Simulation summary

β-silicon nitride, substitutional As impurity at the Si site, charge 0, spin 1/2, about Cs symmetry, nucleus: N with 3 Si at 1.72 to 1.74 Å, 4.52 Å from the atom with the most spin, mean of 2 alike | DD-PBE0 on HSE06 geometries (remark: this charge is never the stable one) | isotropic hyperfine parameter A_iso of ¹⁴N 6.57 MHz | ¹⁴N anisotropic hyperfine constant b (A∥ = a + 2b) 0.53 MHz | ¹⁴N NQCC -2.16 MHz | spin density integrated over the atom's Voronoi cell 0.012 electrons
wurtzite gallium nitride in P63mc, interstitial F, charge 0, spin 1/2, about Cs symmetry, nucleus: N with 4 Ga at 1.93 to 1.97 Å, 2.72 Å from the atom with the most spin | r2SCAN on HSE06 geometries (remark: this charge is never the stable one; in a test radical the isotropic part was over 25% off the all-electron value) | isotropic hyperfine parameter A_iso of ¹⁴N 16.6 MHz | ¹⁴N anisotropic hyperfine constant b (A∥ = a + 2b) 4.70 MHz
wurtzite AlN in P63mc, Ge on Al's site, charge 0, spin 1/2, about Cs symmetry, nucleus: N with 3 Al at 1.86 to 1.89 Å and 1 Ge at 2.00 Å, 2.0 Å from the atom with the most spin | DD-PBE0 on HSE06 geometries (remark: this charge is never the stable one) | isotropic hyperfine parameter A_iso of ¹⁴N 74.1 MHz | ¹⁴N anisotropic hyperfine constant b (A∥ = a + 2b) 5.56 MHz | ¹⁴N NQCC 1.44 MHz | spin density integrated over the atom's Voronoi cell 0.132 electrons
disilicon dinitride oxide in Cmc21, nitrogen–silicon divacancy, charge +1, spin 1, about C1 symmetry, nucleus: N with 2 Si at 1.72 Å, with the most spin | HSE06 | isotropic hyperfine parameter A_iso of ¹⁴N 12.4 MHz | ¹⁴N anisotropic hyperfine constant b (A∥ = a + 2b) 19.7 MHz | ¹⁴N NQCC 5.40 MHz | η_EFG 0.39 | spin density integrated over the atom's Voronoi cell 0.860 electrons | local s-channel spin population (PAW-sphere projection) 0.019 electrons